| formula | case | method | remark | result |
|---|---|---|---|---|
| O vacancy with added N near the amorphous SiO<sub>2</sub>/amorphous InGaZnO<sub>4</sub> interface | 2.2 angstroms inside the InGaZnO<sub>4</sub> (amorphous) from interface 1 | HISS | one site in one model; not checked against measurements | energy released on binding a free N atom, with the defect in charge state 0 both before and after 3.65 eV; E<sub>bind</sub> of N (isolated-atom reference, positive = stable against loss of the atom), E<sub>F</sub> at the amorphous InGaZnO<sub>4</sub> CBM 4.87 eV |
| gaseous In(SiCl3)Cl2 | name: dichloro(trichlorosilyl)indium | ωB97M-V//ωB97X-D3(BJ) | - | contribution of indium 5p atomic orbitals to the molecular orbital holding the excess electron in the relaxed anion 31 %; contribution of indium 5s atomic orbitals to the molecular orbital holding the excess electron in the relaxed anion 28 %; contribution of chlorine 3p atomic orbitals to the molecular orbital holding the excess electron in the relaxed anion 22 %; contribution of silicon 3s atomic orbitals to the molecular orbital holding the excess electron in the relaxed anion 6 %; residual weight of the relaxed anion's extra-electron orbital after projecting out the occupied free-atom shells 8 %; √⟨r²⟩ of the excess-electron orbital at the anion's equilibrium structure 2.3 Å |